First-principles data

* neutral N atom interacting with a neutral V atom in vacuum, classical trajectories on the repulsive branch of the lowest potential curve found, at the stated c.m. energy: scalar-relativistic PBE0 (remark: not checked against measurements) momentum-transfer cross section (at 100 eV) 1.89 Å², momentum-transfer cross section (at 300 eV) 1.14 Å², momentum-transfer cross section (at 1000 eV) 0.531 Å², momentum-transfer cross section (at 3000 eV) 0.215 Å²
* a-InGaZnO$_{4}$ at a low density of 5.53 g/cm³, O atom (bonded to 2 In and 1 Zn; 2.84 Å from the defect) at interstitial H (charge +1; as a hydroxyl; nearest metals Ga at 2.3 Å, Zn at 2.6 Å, Zn at 2.7 Å, Ga at 2.9 Å and In at 3.1 Å): DFT-r2SCAN (remark: such values missed their lab check; a learned potential made the glass) quadrupole coupling C_Q of ¹⁷O 4.81 MHz, field-gradient asymmetry η 0.46
* 4L WS$_{2}$ (AbA/BcB/CbC/AcA), stacking listed bottom to top, anions in uppercase: r2SCAN+rVV10 spacing between the facing atomic planes of layers 1 and 2 (from the bottom) 3.129 Å, spacing between the facing atomic planes of layers 2 and 3 (from the bottom) 3.129 Å, spacing between the facing atomic planes of layers 3 and 4 (from the bottom) 3.129 Å
* O vacancy near the Al$_{2}$O$_{3}$/4H-SiC(0001) interface, 1.8 Å from the C-face 4H-SiC (000-1) interface (interface 2) into the amorphous Al$_{2}$O$_{3}$, bonded to 3 Al: HISS (remark: one site in one model; includes a wider rearrangement of the stack; not converged with the cell's size; a lower structure may be missing; the same calculation in HSE06 missed its lab check) transition level above valence band of 4H-SiC (+2/+1) 1.22 eV
* rutile titanium dioxide (No. 136), point defect As$_\text{i}$, under the most favourable growth conditions for the dopant, Δμ_As = 0 eV relative to the elemental phase: r2SCAN with HSE06 band edges (remark: a lower state may be missing; an unsure finite-size correction; not checked against measurements) formation energy with Fermi level at valence band top (charge +5) -9.50 eV, formation energy with Fermi level in mid gap -1.06 eV
* substoichiometric polar Pca2_1 HfO$_{2}$ with uncompensated oxygen vacancies occupying 4.69% of the O sublattice, variable-cell relaxation to zero stress, Hf$_{32}$O$_{61}$ supercell: DFT-PBEsol (remark: not checked against measurements) Hill bulk modulus 205 GPa, Hill shear modulus 109 GPa
* Al(dmap)(CH3)2 adsorbed on Al-terminated θ-CuAl2(001) precovered with 10.9 O per nm², 1.83 nm² cell, dmap: 1-dimethylamino-2-propoxide: optB88-vdW//rev-vdW-DF2 (remark: the same calculation in rev-vdW-DF2 missed its lab check on clean surfaces; the surface itself rearranges; the layer rearranges into a lower form than its reference) adsorption energy (negative if bound) -3.24 eV, change in adsorption energy from the clean surface (positive if weaker) -1.46 eV
* gaseous Ta(NMe2)5⁻, doublet, anion of: pentakis(dimethylamido)tantalum (PDMAT): ωB97X-D3(BJ) (remark: the ion is at best metastable) shortest Ta-N distance (center to ligand) 2.053 Å, longest Ta-N distance (center to ligand) 2.126 Å, smallest N-Ta-N angle 89 degrees, largest N-Ta-N angle 174 degrees
* non-crystalline SiO$_{2}$ with 4.1 surface OH groups per square nanometer, MoOCl4 adsorbed on a full inhibitor layer of bis(dimethylamino)dimethylsilane (bound by SiMe2(NMe2)2 + H* → SiC4H12N* + C2H7N; 2.1 per nm²), less one molecule per cell,, 1.45 nm² supercell: rev-vdW-DF2//r2SCAN+rVV10 (remark: not checked against measurements; one patch of a glass that a learned potential made; the adsorbed precursor is ionized, so this holds only at about one per cell; the reference layer relaxed to a lower form; the slab has a lower form) molecular adsorption energy (negative if bound) -0.64 eV
* ordered In$_{0.75}$Al$_{0.25}$As (No. 215), point defect Zn$_\text{i}$, ordered compound, μ$_{i}$ set to the pure elements: rev-vdW-DF2 with HSE06 band edges (remark: a lower state may be missing; not checked against measurements) formation energy with Fermi level in mid gap 1.08 eV, most stable charge with Fermi level in mid gap 2 e
* one strontium atom on an unsupported, defect-free monolayer of 1T-HfSe$_{2}$: r2SCAN+rVV10 (remark: this method missed its lab check; may not be converged) binding energy (at its deepest site, against the free atom, positive if bound) 3.46 eV, energy relative to the free atom (at the transition state for passing through) 1.92 eV, energy relative to bulk Sr (at its deepest site) -1.48 eV, energy relative to bulk Sr (at the transition state for passing through) 3.89 eV
* CH$_{3}$CHCH$_{2}$ adsorbed at the Al-terminated γ-TiAl(110) surface: rev-vdW-DF2 zero-point energy change on adsorption 0.02 eV, net Bader charge on the adsorbate -0.07 e, work function change on adsorption (one adsorbate per 1.37 nm²) -0.37 eV, highest harmonic wavenumber of the adsorbate 3123 cm-1
* surface reaction Mo(NH$_{3}$)F$_{5}$(ads) → Mo(NH$_{2}$)F$_{5}$(ads) + H(ads) on the Mo/N-terminated (001) plane of β-Mo$_{2}$N: RPBE//rev-vdW-DF2 (remark: this method puts whole depositions too far uphill) reaction energy (each species adsorbed separately) -0.16 eV
* the reaction Ni(iPr-amd)2(g) → Ni(s) + 2 CH3CH(CH3)NC(CH3)NC(CH3)CH3(g) + H2(g), iPr-amd: N,N'-diisopropylacetamidinate: rev-vdW-DF2 (remark: this method missed its lab check, putting depositions too far uphill) electronic reaction energy 0.79 eV, reaction free energy with each gas at 1 bar (200 °C) -1.23 eV, reaction free energy with each gas at 1 bar (300 °C) -1.58 eV, reaction free energy with each gas at 1 bar (400 °C) -1.93 eV
* amorphous In-Ga-Zn oxide (In:Ga:Zn = 1:1:4), O atom (bonded to 4 Zn; 3.43 Å from the defect) at interstitial H (charge +1; as a hydroxyl; nearest metals Zn at 2.3 Å, Zn at 2.4 Å, Zn at 2.4 Å, In at 2.5 Å and Zn at 2.6 Å): LAK on r2SCAN geometries (remark: such values missed their lab check; a learned potential made the glass; includes a lasting rearrangement of the glass) quadrupole coupling C_Q of ¹⁷O 2.13 MHz
* the gas-phase reaction Cu(OEt) → Cu(OH) + C2H4: transition-state theory on r2SCAN-D4//PBE0-D3(BJ) (remark: not checked against measurements) log10 of the high-pressure rate constant in s⁻¹ (200 °C) -8.6, log10 of the high-pressure rate constant in s⁻¹ (300 °C) -4.8, log10 of the high-pressure rate constant in s⁻¹ (400 °C) -2.1